Simulation summary

güggenite (MgCu2O3), N_O defect (5-fold site), x_N = 16.7%
functional: r²SCAN
density of states within about 0.4 eV of the Fermi energy: 0.343 states/eV per atom

Si7C (Pm, no. 6)
functional: HSE
density of states within about 0.4 eV of the Fermi energy: 0.040 states/eV per atom